CsCl-type TiNi: calculated and measured properties

### Lattice constant a
| source | value | notes |
|---|---|---|
| PBE | 3.01 Å | calculated |
| optB86b-vdW | 2.987 Å | calculated |
| vdW-DF-cx | 2.975 Å | calculated |
| AM05 | 2.967 Å | calculated |
| PBEsol | 2.969 Å | calculated |
| r2SCAN+rVV10 | 2.98 Å | calculated |
| r2SCAN-L | 2.998 Å | calculated |
| BLYP | 3.045 Å | calculated |
| PBE+D3 | 2.97 Å | calculated |
| r2SCAN | 2.989 Å | calculated |
| optB88-vdW | 3 Å | calculated |
| RPBE | 3.038 Å | calculated |
| LDA | 2.938 Å | calculated |
| HSE06 | 3.023 Å | calculated |
| experiment | 3.007 Å | B2 |
| experiment | 3.019 Å | CsCl type |